Simulation summary

Within r2SCAN, CuSbSe$_{2}$ (copper antimony diselenide) (R3m, no. 160) is found to have a mass per unit volume of 5.527 g/cm³, an average nearest-neighbor distance of 2.494 angstrom, a unit cell dimension a of 4.038 angstrom, a unit-cell edge length c of 21.90 angstrom and an avg. 1NN shell distance (Se site) of 2.387 angstrom.
GeSi$_{11}$ (Cm, no. 8) was studied in GFN1-xTB (tight binding) (remark: without LO-TO splitting), where its highest optical phonon frequency at Γ equals 442 cm^-1.